Calculations on the gas-phase dissociative ionization e⁻ + HMe-amd → Me-amd + H⁺ + 2 e⁻ (parent molecule: N,N'-dimethylacetamidine) with r2SCAN-D4//ωB97X-D3(BJ) yield a 0 K thermochemical limit for the reaction of 17.41 eV.

With CCSD(T)//ωB97X-D3(BJ), we obtain for dissociative electron attachment to gas-phase GeF(NH$_2$)$_2$ forming NH$_2$⁻ and GeF(NH$_2$) (remark: not checked against measurements) a 0 K thermochemical limit for the reaction of 0.64 eV.

Calculations on I⁺ fragment ion production via e⁻ + HfCl$_2$I → HfCl$_2$ + I⁺ + 2e⁻ in the gas phase with CCSD(T)//ωB97X-D3(BJ) (remark: not checked against measurements; includes a large, rough spin-orbit shift; spin-contaminated) yield a 0 K thermochemical limit for the reaction of 13.81 eV.

Calculations on the gas-phase dissociative ionization e⁻ + Ru(tBu-dad) → Ru + tBu-dad⁺ + 2 e⁻ (tBu-dad: 1,4-di-tert-butyl-1,4-diazabutadiene) with ωB97M-V//ωB97X-D3(BJ) (remark: not checked against measurements; a ground state's spin is unsure; an atom's spin-orbit lowering may be too small) yield a 0 K thermochemical limit for the reaction of 10.64 eV.

With ωB97M-V//ωB97X-D3(BJ), we obtain for the reaction SiCl$_2$(PH$_3$)(g) + e⁻ → SiCl$_2$⁻(g) + PH$_3$⁺(g) + e⁻ (remark: not checked against measurements) a 0 K thermochemical limit for the reaction of 9.02 eV.

With B2GP-PLYP-D3(BJ)//ωB97X-D3(BJ), we obtain for the gas-phase dissociative electron attachment e⁻ + SiF2(OtBu) → SiF2⁻ + OtBu (remark: not checked against measurements) a 0 K thermochemical limit for the reaction of 2.77 eV.

Calculations on the gas-phase ion-pair formation e⁻ + ZrCp(NMe2)2 → ZrCp(NMe2)⁺ (rearranged) + NMe2⁻ + e⁻ with PBE0-D3(BJ)//ωB97X-D3(BJ) (remark: not checked against measurements) yield a 0 K thermochemical limit for the reaction of 8.48 eV.

With B2GP-PLYP-D3(BJ)//ωB97X-D3(BJ), we obtain for the gas-phase ion-pair formation e⁻ + Ge(O)Me → GeO⁻ + CH3⁺ + e⁻ (remark: not checked against measurements) a 0 K thermochemical limit for the reaction of 10.00 eV.

Calculations on the gas-phase DEA reaction NH$_2$OH + e⁻ → HONH⁻ + H (parent molecule: hydroxylamine) with CCSD(T)//ωB97X-D3(BJ) (remark: not checked against measurements) yield a 0 K thermochemical limit for the reaction of 3.50 eV.

With ωB97M-V//ωB97X-D3(BJ), we obtain for the gas-phase negative-ion formation process OsCl + e⁻ → Cl⁻ + Os (remark: not checked against measurements; includes a large, rough spin-orbit shift) a 0 K thermochemical limit for the reaction of -0.06 eV.

Calculations on the gas-phase dissociative electron attachment e⁻ + SiH(OEt)3 → SiH(OEt)2⁻ + OEt with PBE0-D3(BJ)//ωB97X-D3(BJ) (remark: not checked against measurements; a structure keeps a stray imaginary mode) yield a 0 K thermochemical limit for the reaction of 3.68 eV.

With PBE0-D3(BJ)//ωB97X-D3(BJ), we obtain for the gas-phase ion-pair formation e⁻ + AlMe3(NHMe2) → AlMe2(NHMe2)⁺ + CH3⁻ + e⁻ (remark: not checked against measurements) a 0 K thermochemical limit for the reaction of 8.35 eV.

Calculations on the gas-phase dissociative electron attachment e⁻ + Sn(OH)(acac) → Sn(acac) + OH⁻ (acac: acetylacetonato) with PBE0-D3(BJ)//ωB97X-D3(BJ) (remark: not checked against measurements) yield a 0 K thermochemical limit for the reaction of 2.35 eV.

With r2SCAN-D4//ωB97X-D3(BJ), we obtain for the ion-pair process e⁻ + Rh(O$_2$CH)$_3$(g) → Rh(O$_2$CH)$_2$⁻(g) + O$_2$CH⁺(g, rearranged) + e⁻ (remark: not checked against measurements) a 0 K thermochemical limit for the reaction of 9.08 eV.

Calculations on the gas-phase dissociative electron attachment e⁻ + W(NtBu)2(NMe2) → W(NtBu)2 + NMe2⁻ with ωB97M-V//ωB97X-D3(BJ) (remark: not checked against measurements; spin-contaminated) yield a 0 K thermochemical limit for the reaction of 3.45 eV.

With r2SCAN-D4//ωB97X-D3(BJ), we obtain for the gas-phase dissociative ionization e⁻ + ZnEt(iBu) → Zn(iBu) + C2H5⁺ + 2 e⁻ (remark: not checked against measurements) a 0 K thermochemical limit for the reaction of 10.87 eV.

With CCSD(T)//ωB97X-D3(BJ), we obtain for the gas-phase dissociative ionization e⁻ + TiCpCl2 → TiCpCl⁺ + Cl + 2 e⁻ (remark: not checked against measurements) a 0 K thermochemical limit for the reaction of 11.33 eV.

With ωB97M-V//ωB97X-D3(BJ), we obtain for ion-pair dissociation of gaseous ClF into Cl⁺ and F⁻ by electron impact (remark: not checked against measurements) a 0 K thermochemical limit for the reaction of 12.30 eV.

With ωB97M-V//ωB97X-D3(BJ), we obtain for the dissociation of gas-phase AgCl(C$_2$H$_4$) on electron capture into neutral Cl and a loose fragment complex of overall formula Ag(C$_2$H$_4$)⁻ (remark: not checked against measurements) a 0 K thermochemical limit for the reaction of 3.18 eV.

Calculations on the gas-phase dissociative ionization e⁻ + AlMe(AsH3) → AlMe⁺ + AsH3 + 2 e⁻ with ωB97M-V//ωB97X-D3(BJ) (remark: not checked against measurements) yield a 0 K thermochemical limit for the reaction of 7.80 eV.

With B2GP-PLYP-D3(BJ)//ωB97X-D3(BJ), we obtain for the gas-phase dissociative ionization e⁻ + PbBr → Pb + Br⁺ + 2 e⁻ (remark: not checked against measurements; an atom's spin-orbit lowering may be too small) a 0 K thermochemical limit for the reaction of 14.55 eV.

Calculations on the gas-phase dissociative ionization e⁻ + GeHMe2 → GeMe2⁺ + H + 2 e⁻ with PBE0-D3(BJ)//ωB97X-D3(BJ) (remark: not checked against measurements) yield a 0 K thermochemical limit for the reaction of 10.04 eV.

Calculations on the gas-phase dissociative electron attachment e⁻ + WO2H(OiPr) → WO2(OiPr) + H⁻ with PBE0-D3(BJ)//ωB97X-D3(BJ) (remark: not checked against measurements) yield a 0 K thermochemical limit for the reaction of 2.78 eV.

With CCSD(T)//ωB97X-D3(BJ), we obtain for the gas-phase DEA reaction SiH$_2$ClBr + e⁻ → SiH$_2$Cl⁻ + Br (remark: not checked against measurements) a 0 K thermochemical limit for the reaction of 2.11 eV.

With CCSD(T)//ωB97X-D3(BJ), we obtain for the polar dissociation of an isolated IrO$_2$Br$_2$ molecule to IrOBr$_2$⁺ and O⁻ by electron impact (remark: not checked against measurements; some of this molecule's thresholds have a large triples correction) a 0 K thermochemical limit for the reaction of 11.10 eV.

Calculations on the polar dissociation of an isolated WF(OH) molecule to W(OH)⁺ and F⁻ by electron impact with B2GP-PLYP-D3(BJ)//ωB97X-D3(BJ) (remark: not checked against measurements; a ground state's spin is unsure) yield a 0 K thermochemical limit for the reaction of 10.42 eV.

With PBE0-D3(BJ)//ωB97X-D3(BJ), we obtain for the gas-phase dissociative ionization e⁻ + SiPh(OMe) → Si(OMe) + Ph⁺ + 2 e⁻ (remark: not checked against measurements) a 0 K thermochemical limit for the reaction of 11.82 eV.

Calculations on the electron-induced dipolar dissociation of gaseous (CH$_2$SiH$_3$)$_2$ into SiH$_3$CH$_2$CH$_2$⁺ and SiH$_3$⁻ (parent molecule: 1,4-disilabutane) with B2GP-PLYP-D3(BJ)//ωB97X-D3(BJ) (remark: not checked against measurements) yield a 0 K thermochemical limit for the reaction of 9.19 eV.

Calculations on the gas-phase DEA reaction WCl$_2$Br + e⁻ → WClBr⁻ + Cl with B2GP-PLYP-D3(BJ)//ωB97X-D3(BJ) (remark: not checked against measurements; a ground state's spin is unsure) yield a 0 K thermochemical limit for the reaction of 2.65 eV.

With B2GP-PLYP-D3(BJ)//ωB97X-D3(BJ), we obtain for gas-phase negative ion formation via e⁻ + C$_2$H$_5$I → CH$_2$ICH$_2$ + H⁻ (parent molecule: iodoethane) (remark: not checked against measurements) a 0 K thermochemical limit for the reaction of 3.49 eV.

With B2GP-PLYP-D3(BJ)//ωB97X-D3(BJ), we obtain for dissociative electron ionisation of an isolated CrBr molecule into Cr⁺, neutral Br and 2 outgoing electrons (remark: not checked against measurements; includes a large, rough spin-orbit shift) a 0 K thermochemical limit for the reaction of 10.09 eV.

Calculations on the gas-phase dissociative ionization e⁻ + AlH(iPr) → Al(iPr) + H⁺ + 2 e⁻ with r2SCAN-D4//ωB97X-D3(BJ) (remark: not checked against measurements) yield a 0 K thermochemical limit for the reaction of 15.85 eV.